| formula | space group | case | theory | remark | result | experimental value |
|---|---|---|---|---|---|---|
| CsCl-type CsI | Pm-3m | -2.4% biaxial strain in the (110) plane | GW (G₀W₀@LDA) | - | computed Eg^dir 5.589 eV | unstrained CsI (Pm-3m): band gap 6.4 eV (host lattice of activated phosphor) |
| MgGe3Zn2O6 | P3m1 | - | vdW-DF-cx | - | enthalpy of formation -1.38 eV atom⁻¹ | - |
| YSbTe2Se | - | 2D slab | DFT (r2SCAN) | doubtful | valence band maximum below the vacuum level 6.25 eV | - |
| rhombohedral Sc2LuAlO6 | R3 | - | MACE-MPA-0 (machine-learned potential) | - | average volume per atom 11.5 Å³ per atom | - |
| hexagonal CaMg9Co2 | P6/mmm | -0.8% strain applied along the [1-100] axis | DFT (PBE) | - | average volume per atom 22.5 Å³ per atom | - |
| Cd3Mg4O7 | Imm2 | +0.5% uniaxial strain along [010] | PET-OMat-S (machine-learned potential) | - | average volume per atom 14.1 Å³ per atom | - |
| orthorhombic TiGaSb | Fdd2 | (010) biaxial strain, ε∥ = +2.4%, ε⊥ = 0 | MACE-MPA-0 (machine-learned potential) | - | elastic strain energy 10.27 meV per atom; average in-plane stress (tensile positive) 3.462 GPa | - |
| tetragonal K2Co4Zn2O7 | P42/mnm | - | DFT (r2SCAN) | - | highest spin magnetic moment among all atomic sites 2.550 μ_B | - |